Simulation summary

crystal, symmetry, method, remark, "energy of mixing ΔE_mix (reference states: AuTl2 and AuGa2, both in space group I4/mcm) [meV per atom]"
orthorhombic GaTl3Au2, "Fmm2, No. 42", PBE+D3(BJ), doubtful: it includes the strain energy of another functional's geometry, 48.67